crystal	case	theory	remark	ionization energy [eV]
Sb₂SeTe₂	ultrathin sheet, +3.6% biaxial strain in its plane	LDA	doubtful	5.36
indium monoselenide	ultrathin sheet, +1.2% uniaxial strain in its plane, at right angles to a shortest lattice vector	PBE0@PBE	-	6.74
CdZnCl₄	ultrathin sheet, +1% biaxial strain in its plane	HSE	-	8.88
hafnium dioxide	ultrathin sheet	revPBE	-	7.94
Pb₂SSe	ultrathin sheet	r²SCAN	doubtful	4.38
InGaSeTe	sheet, +2.4% biaxial strain in its plane	PBE0@PBE	doubtful	5.92
Sn₂STe	ultrathin sheet, +1% biaxial strain in its plane	LAK	-	4.23
zirconium nitride chloride	ultrathin sheet, +1.2% biaxial strain in its plane	WC	-	6.37